{"compound": "Hf1 Mg1 Sn1 Zn1", "space_group": "Pmmm, No. 47", "method": "r²SCAN", "G [GPa]": 55.4, "Young's modulus [GPa]": 138, "negative ratio of transverse to axial strain": 0.24, "calculated density [g cm⁻³]": 8.36, "incompressibility K [GPa]": 87.8, "universal anisotropy": 0.10}
{"compound": "Ag8 S6 Ti1", "space_group": "Pna21, No. 33", "method": "r²SCAN", "VB1–VB2 splitting [eV]": 0.00}
{"compound": "Ca2 Co1 Nb2 O8", "space_group": "C2/c, No. 15", "method": "r²SCAN+U", "average spin moment per Co atom including induced moments [μB]": 3}
{"compound": "Cu1 Ga2 La1 Rh1", "space_group": "I-4m2, No. 119", "method": "r²SCAN", "Drude plasma frequency [eV]": 4.32, "rms band velocity at the Fermi level [×10⁵ m/s]": 3.53, "ρ·λ [×10⁻¹⁶ Ω m²]": 11.3, "plasma frequency along the direction where it is lowest [eV]": 4.19, "largest intraband plasma frequency [eV]": 4.57, "ρλ along the most favorable axis [×10⁻¹⁶ Ω m²]": 11.0}
{"compound": "Br6 Ca1 Pa1", "space_group": "C2/m, No. 12", "method": "r²SCAN+rVV10", "CBM effective mass [m_e]": 6.40}
{"compound": "BiMo6Se8", "space_group": "R-3", "method": "r²SCAN", "free-carrier plasma energy without interband screening [eV]": 1.44, "lowest principal unscreened plasma frequency [eV]": 1.24, "ħω of the lowest plasmon [eV]": 21.46, "percentage of solar radiation absorbed by an opaque slab [%]": 55, "visible light transmission (VLT) through a 10 nm film [%]": 27, "spectral width of the hyperbolic regime [eV]": 0.00}
{"compound": "Ir1 Si2 Zr1", "space_group": "Cmcm, No. 63", "method": "r²SCAN", "bulk modulus K [GPa]": 176}
{"compound": "Cu1 F8 Na1 Pd2", "space_group": "P-1, No. 2", "method": "r²SCAN", "mean atomic volume [A^3/atom]": 13}
{"compound": "Br5 Cl2 Hg2 Rb3", "space_group": "I4/mmm, No. 139", "method": "r²SCAN+rVV10", "CBM effective mass [m_e]": 0.37}
{"compound": "Ni5Pt", "space_group": "Cm", "method": "r²SCAN", "DOS(EF) [per eV per atom]": 1.18}
{"compound": "Al1 Ir1 Sc1", "space_group": "Pnma, No. 62", "method": "r²SCAN", "3d-projected local density of states at the Fermi level per eV per scandium atom": 0.81, "5d-projected local density of states at the Fermi level per eV per iridium atom": 0.31, "3p-projected local density of states at the Fermi level per eV per aluminum atom": 0.60}
{"compound": "V(C4O4)(OH)·3H2O", "space_group": "P-1, No. 2", "method": "r²SCAN+U+rVV10", "electric field gradient Vzz at V [×10²¹ V/m²]": -6.75, "V quadrupolar asymmetry parameter ηQ": 0.98, "V quadrupolar coupling constant CQ (absolute value) [MHz]": 8.49, "highest pure quadrupole resonance frequency of vanadium [MHz]": 1.63}
{"compound": "Pa1 S8 Zr4", "space_group": "R-3m, No. 166", "method": "r²SCAN", "Pa spin moment magnitude (with SOC) [μB]": 0.17, "net spin moment with SOC [μB per formula unit]": 0.36}
{"compound": "Ag1 As1 O1 Se1", "space_group": "P21, No. 4", "method": "r²SCAN", "energy above hull (E_hull) [meV per atom]": 60, "cohesion energy [eV per atom]": 3.33, "calculated density [g cm⁻³]": 5.46}
{"compound": "Ga4 Rh2 Sc1 Y1", "space_group": "Amm2, No. 38", "method": "r²SCAN", "DOS(EF) [per eV per atom]": 0.60}
{"compound": "Al1 Ga2 Ni3", "space_group": "P4/mmm, No. 123", "method": "r²SCAN", "σ_abs/V for a small spherical nanoparticle in water at λ = 400–700 nm [μm²/μm³]": 21, "σ_abs/V for a small spherical nanoparticle in water at λ = 700–1350 nm [μm²/μm³]": 10}